Simulation summary

According to PBE0-D3(BJ)/SMD//B3LYP-D4, the aqueous cleavage of the Si-O bond of SiF3-OGe(OH)3 (a cluster model of SiGe's oxide) by water (helped by H3PO4) (1 M etchant, 3 more waters treated explicitly, associative channel) (remark: this method missed its lab check) has a ΔG‡ at 25 °C (maximum rise in G from the reactants or any prior minimum) of 44.2 kJ/mol and a per-bond log10 TST rate (rate in s⁻¹) for 1 M etchant at T = 25 °C of 5.0.